Computed values

Formula  Symmetry  Theory  Result
cubic CuLa  Pm-3m  r2SCAN  ωp 5.56 eV; √⟨v_F²⟩ 6.56 ×10⁵ m/s; product of resistivity and mean free path 10.5 ×10⁻¹⁶ Ω m²
hexagonal GaNi6Ta  P-6m2  r2SCAN  density of states at the Fermi level 0.42 per eV per atom